Computed values

the second transition state in the aqueous cleavage of the Si-Si bond of Si(SiH3)(OH)2-SiH3 (a cluster model of silicon) by HF, 4 further explicit waters, etchant at 1 mol/L, associative path; at this point: Si-Si breaks and 2 H transfers; ωB97M-V/SMD//B3LYP-D4; Si–Si(leaving group) Wiberg bond index 0.18; IAO partial charge of the central Si 1.50 e; intrinsic atomic orbital (IAO) charge of the departing silicon -0.25 e
added sulfur atom in amorphous TiSi, average over structural models, each at its lowest-energy site; r2SCAN (remark: a most stable site has a host atom moved to another place, and a lower one may have been missed; a learned potential made the glass); distance from S to the nearest host atom 2.34 Å; coordination of S 6